First-principles data

Calculations on LaVI5O16 [P21/c] with revPBE yield a calculated E_gap of 1.19 eV.